First-principles data

PBE+rVV10L gives 4H-SiC a mean electron effective mass of 0.35 electron masses. Experimentally, SiC (P63mc) has an electron mass of 0.36 m_e (4H, 300 K).

GW (G₀W₀@PBE) gives Na₃Cl₂I [#187] a computed smallest direct gap of 4.628 eV.

DFT (PBE) predicts that CoNiZnSn [P4mm] (+2.4% biaxial strain in the (001) plane, other dimensions held) has a mean distance to the nearest neighbour of 2.649 Å, a shortest distance from Zn to its first shell of neighbours of 2.633 Å and a longest distance from Zn to its first shell of neighbours of 3.181 Å.

DFT (r2SCAN) predicts that GeSi2C3 [P63mc] has a formation energy of -0.12 eV per atom.

DFT (PBE) gives Sc₂GaN₃ [#8] (on the lattice of In2GaN3) a computed smallest direct gap of 2.756 eV.

DFT (PBEsol) gives Ba3NiTa2O9 [P-3m1] a largest spin moment on one atom of 1.577 μB.

DFT (PBE) predicts that HfZrNb₂O₈ [#6] (+1.5% uniaxial strain along [001], other dimensions held) (remark: doubtful) has a density of states within about 0.4 eV of the Fermi level of 0.429 states/eV per atom.

vdW-DF-cx gives AgF [Pm-3m] (remark: doubtful) a density of states within about 0.2 eV of the Fermi level of 0.126 states/eV per atom.

DFT (PBEsol) predicts that Ta2O5 [Pmm2] has a hole mass (harmonic mean over directions) of 1.784 m_e.

DFT (PBEsol) gives CaCu₂ZrS₄ [#7] a lattice constant a of 6.278 Å, a lattice constant b of 6.775 Å, a lattice constant c of 6.507 Å, a density of 4.671 g/cm³, a mean distance to the nearest neighbour of 2.352 Å and a β of the conventional cell of 96.61 °.

DFT (r2SCAN) predicts that AgCuAl4 [P4/mmm] has a density of states within about 0.2 eV of the Fermi level of 0.287 states/eV per atom.

rVV10 gives GeBi2In2Te7 [P-3m1] a bulk modulus of 34 GPa.